DFT-PBEsol run on PtBa₃O₄ (I4/mmm), (001)-plane biaxial strain: -0.5% finished: relative permittivity εr (electronic contribution, averaged over directions) = 5.688, n∞ (orientational average) = 2.385, birefringence (ne − no) = -0.240